Calculated properties

Mo(110), with half a layer of O in threefold hollows (2×1), Cl atom (bonded to Ta, and to 2 Mo of the surface; one of 2 alike) of intact adsorbed TaCl5, coverage 0.89 per nm² by r2SCAN ΔSCF on r2SCAN+rVV10 geometries (remark: not checked against measurements; at best metastable, as a reacted form is lower) → ΔE_B(Cl 2p3/2) + Φ(adsorbate-free surface), relative to the average over 5 Cl bonded to Ta in gaseous TaCl5 -1.97 eV, initial-state part of the Cl 2p3/2 shift (relative to Cl bonded to Ta in gaseous TaCl5, a mean over 5 such atoms, after adding the adsorbate-free surface's work function) 0.43 eV, final-state (screening) part of the Cl 2p3/2 shift (relative to Cl bonded to Ta in gaseous TaCl5, a mean over 5 such atoms, after adding the adsorbate-free surface's work function) -2.40 eV
Cu(Me-amd)(g) + Cl(g) → Cu(CH3NC(CH2)NCH3)(g) + HCl(g), Me-amd: N,N'-dimethylacetamidinate by PW6B95-D3(BJ)//ωB97X-D3(BJ) (remark: the same calculation in ωB97M-V missed its lab check on activation energies; the saddle lies below the separated products) → activation enthalpy ΔH‡ at 298 K for the doublet pathway from isolated reactants -30.8 kJ/mol
amorphous In-Ga-Zn oxide (In:Ga:Zn = 5:1:6), O atom (bonded to 1 In and 3 Zn; 3.74 Å from the defect) at an O vacancy (charge +2; the missing O was bonded to 2 In and 2 Zn; nearest metals Zn at 2.1 Å, In at 2.2 Å, In at 2.6 Å, Zn at 2.8 Å and Zn at 3.1 Å) by r2SCAN (remark: not checked against measurements; a learned potential made the glass; without the cell's charged background, about 0.2 eV higher per unit of positive charge; with the core hole its sign may differ) → initial-state ΔBE(O 1s) vs. the O mean in the defect-free film 0.36 eV, initial-state O 1s core-level binding energy shift relative to the same atom in the defect-free structure 0.17 eV
defect complex V_O + 2 H near the heterointerface of an amorphous Hf0.5Zr0.5O2 film on amorphous SiO2, 1.2 Å into the amorphous Hf0.5Zr0.5O2 from interface 1 by HISS (remark: one site in one model; a nearby site is lower; a lower state of another sort isn't counted; a lower structure may be missing; not checked against measurements) → E_bind(2 H) referenced to free atoms, positive for binding, q = +2 for both initial and final states 5.03 eV
bare monoclinic HfO2(001), C atom (in C2H5O; bonded to 3 H and C) of reacted Si(OEt)4 (split into C6H15O3Si (on Hf and O) and C2H5O (on Hf)), coverage 0.95 per nm² by PBEsol ΔSCF on r2SCAN+rVV10 geometries (remark: not checked against measurements; the surface is metastable, as it has a lower form; other products may be lower) → ΔBE(C 1s) relative to the C bonded to 3 H and C in gaseous tetraethyl orthosilicate 0.07 eV
a-Ga2O3, O atom (bonded to 3 Ga at 1.86 to 1.93 Å) (the lower in coupling of 2 such), defect-free, quenched sample 6 by HSE06 on r2SCAN geometries (remark: such values missed their lab check; a learned potential made the glass) → oxygen-17 quadrupolar coupling C_Q 5.57 MHz
a-InZnO (In:Zn = 1:1), In atom (with a share of the trapped electrons; neighbours O at 2.14, 2.15 and 2.20 Å; nearest metal Zn at 2.71 Å; 1.45 Å from the defect) at an O vacancy (charge 0; the missing O was bonded to 1 In and 3 Zn; nearest metals In at 1.5 Å, Zn at 1.9 Å, Zn at 2.2 Å, Zn at 2.9 Å and Zn at 3.3 Å) by LAK ΔSCF on r2SCAN geometries (remark: not checked against measurements; a learned potential made the glass) → XPS chemical shift ΔE_b of the In 3d level relative to its mean in the defect-free film -0.29 eV
antipolar orthorhombic Pbca Hf0.5Zr0.5O2 with a barium cation fraction of 3.12% and a compensating oxygen-vacancy concentration of 1.56% of O sites, clamped to the polar phase's (001) plane at +2% biaxial strain, in its own lowest orientation, one quasi-random Zr16Hf15BaO63 cell by HSE06 on r2SCAN+rVV10 geometries (remark: not checked against measurements) → theoretical band-gap energy (counting any defect levels) 5.49 eV
amorphous phase of In-Ga-Zn-O with 3:1:1 cation stoichiometry, O atom (bonded to 3 In at 2.04 to 2.23 Å), defect-free, quenched sample 6 by HSE06 on r2SCAN geometries (remark: such values missed their lab check; a learned potential made the glass) → oxygen-17 quadrupolar coupling C_Q 6.51 MHz
3C-CSi (No. 216), point defect Mg_Si, 3C polytype, charge +1, spin 3/2, about Td symmetry, nucleus: Si with 4 C at 1.88 to 1.89 Å, 3.58 Å from the atom with the most spin, mean of 6 alike by PBEsol on HSE06 geometries (remark: the isotropic part lacks core polarization) → isotropic part of the ²⁹Si hyperfine tensor 0.58 MHz, ²⁹Si anisotropic HFCC A_aniso (A∥ = A_iso + 2A_aniso) -0.09 MHz
amorphous phase of In-Ga-Zn-O with 2:3:1 cation stoichiometry, defect-free by LAK on r2SCAN geometries (remark: such values missed their lab check; a learned potential made the glass) → per-sample mean magnitude of the ¹⁷O nuclear quadrupole coupling constant C_Q, averaged across 8 quenched samples 3.89 MHz, average absolute oxygen-17 quadrupole coupling constant C_Q (smallest of 8 quenched samples) 3.68 MHz, ¹⁷O NMR quadrupolar coupling C_Q (mean absolute value, maximum over 8 melt-quench models) 4.07 MHz, 1σ scatter of the mean absolute C_Q = e²qQ/h of ¹⁷O over 8 quenched samples 0.14 MHz, average absolute ⁶⁷Zn quadrupole coupling constant C_Q over 8 quenched models 21.8 MHz, mean size of the quadrupole coupling C_Q of ⁶⁷Zn, lowest of 8 quenched samples 19.5 MHz
decomposition of adsorbed SiH3N(C(CH3)(NCH(CH3)2))(CH(CH3)2) to adsorbed SiH2N(C(CH3)(NCH(CH3)2))(CH(CH3)2) and adsorbed H on Cu(111) by rev-vdW-DF2 (remark: this method missed its lab check; a lower, chelated state may have been missed) → reaction barrier measured from the adsorbed reactant 0.04 eV
OZn, V_O-Mg_Zn pair, net spin 0 μB at charge +2 and 1 μB at charge +1 by HISS (remark: one charge is never the lowest (negative U); the pair isn't bound at some charges; from an extrapolated curve; such barriers missed their lab check, and real ones can be far lower) → classical electron trapping barrier from configuration-coordinate potential energy curves, defect charge +2 before capture 0.04 eV, Marcus electron-capture barrier, q = +2 0.05 eV, nonradiative hole capture barrier in the Marcus approximation, charge state +1 before capture 0.36 eV
SiH2I on the Ni-terminated (100) surface of δ-Ni2Si (axes b < a < c) bearing 5.7 I atoms per nm², 1.05 nm² cell by optB88-vdW//rev-vdW-DF2 (remark: the same calculation in rev-vdW-DF2 missed its lab check on clean surfaces; an adsorbed state may be short-lived; a pose with a barely broken bond is lower) → change in adsorption energy relative to the clean surface (positive = weaker binding) 1.42 eV
InAlP2 (P-4m2), W on Al's site by G₀W₀@r2SCAN + r2SCAN relaxation energies (remark: spin-orbit coupling matters here, and is left out; less sure for a partly filled d or f shell; not converged with the cell's size; not checked against measurements) → transition level ε(0/-) measured from the VBM 2.00 eV
substitutional W on the Mo sublattice at the (211) twin boundary in C11b MoSi2, one solute atom per 0.85 nm² by PBEsol (remark: not checked against measurements) → segregation energy at the most stable site, relative to a substitutional site in bulk MoSi2 (negative = favorable segregation) -0.01 eV